First-principles data

## ruthenium metal (#194), vacancy-trapped boron, vacancies in thermal equilibrium, B2H6 and H2 partial pressures of 1 bar each, neglecting compound formation
RPBE on rescaled r²SCAN geometries results
remark: not checked against measurements
log10 of the boron solubility (atoms per host atom) at 100 °C: -17.7
log10 of the boron solubility (atoms per host atom) at 400 °C: -6.8